Computed values

* aqueous conversion of [Bi(NH3)(H2O)7]³⁺ (dodecahedral, singlet) to [Bi(NH3)(H2O)6]³⁺ (pentagonal bipyramidal, singlet), reaction balanced with liquid water: ωB97M-V/SMD//B3LYP-D4 with no outer waters (remark: not checked against measurements) ΔG° at 25 °C 5.6 kJ mol⁻¹
* melt-quenched amorphous InGaZnO$_4$ (quench rate 270 K/ps), Ga atom (bonded to 5 O; 3.94 Å from the defect) at an O vacancy holding two H (charge +2; as one H on metal and a hydroxyl; the missing O was bonded to 3 Zn; nearest metals Zn at 1.8 Å, Zn at 2.2 Å, Zn at 2.5 Å, Zn at 3.2 Å and In at 3.7 Å): r²SCAN (remark: such values missed their lab check; a learned potential made the glass) ⁷¹Ga quadrupolar coupling constant C_Q -9.6 MHz, η$_Q$ 0.57
* gaseous BMe2(AsH3)⁺, singlet, cation of: (arsine)dimethylboron: ωB97X-D3(BJ) center-to-ligand B-C separation 1.539 Å, B-As internuclear distance 2.109 Å, As-B-C bond angle (min.) 113 deg, maximum As–B–C valence angle 115 deg, C–B–C interatomic angle 132 deg
* OH-terminated amorphous SiO$_2$ (4.1 OH nm⁻²), etch step (*O)2SiF2 + HBr(g) → (*O)SiBrF2 + *OH (HBr breaking the Si-O back bond; once the site has reacted with 1 HF), cleavage of the 1.61 Å bond of the Si initially coordinated by F at 1.57 and 1.58 Å and O at 1.60 and 1.61 Å, cell area 1.45 nm²: r2SCAN+rVV10 (remark: one patch of a glass that a learned potential made; one site of one small amorphous model; the surface is metastable, as it has a lower form) change in the slab's outward dipole per simulation cell from the unreacted surface to the products before desorption -0.05 e Å
* amorphous-phase Ga$_2$O$_3$, O atom (bonded to 3 Ga; 2.94 Å from the defect) at an O vacancy (charge 0; the missing O was bonded to 3 Ga; nearest metals Ga at 1.5 Å, Ga at 1.6 Å, Ga at 2.5 Å, Ga at 3.3 Å and Ga at 3.3 Å): r²SCAN (remark: not checked against measurements; a learned potential made the glass; with the core hole its sign may differ) initial-state O 1s core-level shift (CLS) from the mean O binding energy in the defect-free film 0.18 eV, O 1s binding energy shift without final-state effects, relative to the same atom in the absence of the defect -0.20 eV
* beta-carborundum, Cu-on-C substitution, 1E20 defects/cm3 of charge +3, Cu shifted off its lattice site (interstitial-like, adjacent vacancy), no phonon scattering by carriers, single-mode RTA, 300 K: r2SCAN + T-matrix and Boltzmann transport (remark: this method missed its lab check on dopants that give free carriers; the defect's scattering is probably a little low; may not be converged in the phonon mesh) frequency at which the cumulative κ$_L$ reaches 50% of its total 1.9 THz, phonon mean-free-path threshold below which 50% of heat conduction occurs 3900 nm
* amorphous indium gallium oxide with an atomic In:Ga ratio of 3:1, In atom (bonded to 5 O at 2.01 to 2.23 Å), quenched sample no. 4, free of defects: HSE06 on r2SCAN geometries (remark: such values missed their lab check, which had only other elements; a learned potential made the glass) QCC C_Q for In-115 -300 MHz
* bare NiSi(010), in the setting Pnma, whose b is the shortest axis, surface Si atom (bonded to 4 Ni and Si, and to Cl of the adsorbate; 0.1 Å above the adsorbate-free surface's top heavy atom) beside reacted GaCl3 (split into Cl2Ga (on Ni and Si) and Cl (on Si)), coverage 0.89 per nm²: PBEsol ΔSCF on r2SCAN+rVV10 geometries (remark: its lab check passed, but had no case like this; the thin slab distorts; the surface is metastable, as it has a lower form; other products may be lower) Si 2p3/2 core-level binding energy relative to E$_F$ (calibrated against one experimental peak) 99.94 eV, Si 2p3/2 CLS relative to the substrate component 0.17 eV